Q: What does evGW@r2SCAN give for Ge₂S₃H₂ (space group R3̄) (under biaxial strain of +1.5% in the (0001) plane, other dimensions fixed)?
A: The calculated lowest direct bandgap is 5.473 eV.

Task: estimate the PET-OMat-S (machine-learned potential) result for NiAgIr₆ (space group P4/mmm).
Answer: wavenumber of the lowest-lying optical phonon at the Brillouin zone centre (negative if imaginary) 77.89 cm-1

Q: What does r²SCAN give for Ta₅Hf₃ (space group P4/mmm)?
A: The V/N is 20 A^3/atom.

Q: What does PBEsol give for dipotassium cyanamide (space group C2/m)?
A: The V/N is 17 A^3/atom.

Task: estimate the r²SCAN result for K₂InH₅ (space group P4/mmm).
Answer: compression modulus 18 GPa

Task: estimate the HSE06 result for ZnNi₅ (space group Cmmm) (remark: doubtful: it includes the strain energy of another functional's geometry).
Answer: enthalpy of formation -0.1 eV per atom

Q: What does r2SCAN+D3(BJ) give for Pd₂GeS₆ (space group C2/m)?
A: The V/N is 19 A^3/atom.

Q: What does r2SCAN+D3(BJ) give for Hf2Zr2NbS10 (space group P3m1) (+0.5% biaxial strain in the (0001) plane)?
A: The ε_⊥ (normal to the (0001) plane) is -0.214 %.

Task: estimate the RS-DDH result for Li₃CrO₈ (space group I4̄2m).
Answer: calculated E_g 4.3 eV

Q: What does PBEsol give for La₃TiO₄Cl₅ (space group Pnma) (biaxial ε_∥ = -1%, (100) plane)?
A: The hole effective mass m_h* harmonically averaged over directions is 0.874 m_0, the strain energy per atom is 1.568 meV atom⁻¹ and the mean in-plane stress (negative in compression) is -1.375 GPa.

Q: What does LDA give for PtAuS₂ (space group P2/m)?
A: The enthalpy of formation is -0.3 eV per atom.

Q: What does WC give for Ca₂ZrPbO₆ (space group P2₁/c) (remark: doubtful: it includes the strain energy of another functional's geometry)?
A: The enthalpy of formation is -2.6 eV per atom.

Task: estimate the rMGGAC result for antiperovskite FeCo₃N (-1.2% strain applied along the [110] axis).
Answer: net magnetization 1.6 μB per atom

Task: estimate the r2SCAN+D3(BJ) result for ReMo₃S₇Se (space group P3m1).
Answer: C13 11.01 GPa, C33 52.07 GPa, C44 17.40 GPa, maximum local spin moment 0.582 Bohr magnetons and Hill-averaged Poisson ratio 0.251

Q: What does r²SCAN give for PbZnSeTe (space group P3m1)?
A: The hole effective mass m_h* harmonically averaged over directions is 0.406 m_0.

Task: estimate the mTASK result for CmCl₃ (space group P6₃/m) ([112̄0], [11̄00] shear strain component = +3.6%).
Answer: maximum local spin moment 7.506 Bohr magnetons